Calculated properties

PBEsol, with HSE06's band energies run on rhombohedral Al4C3 in R-3m, carriers: electrons finished: electron weighted mobility μw (mobility × DOS mass^(3/2)) = 280 cm2/V·s, absolute value of the Seebeck coefficient S at n = 10¹⁸ cm⁻³ (n-type, same model) = 470 uV/K, conduction-band density-of-states mass from the HSE06 band structure = 0.97 m0